- F-decorated V_O near the interface of SiO₂ on relaxed (unstrained) Si₀.₂₅Ge₀.₇₅(001), 0.0 Å into the a-SiO₂ from interface 1: TASK (remark: one site in one model; its depth differs with its charge; the same calculation in HSE06 missed its lab check) trap energy E_T − E_V for the 0/-1 transition, with respect to the Si₀.₂₅Ge₀.₇₅ valence band 0.40 eV